According to DFT (r2SCAN), tetragonal Ni2CaP2 (I4/mmm, No. 139) has an E_form of -0.93 eV/atom.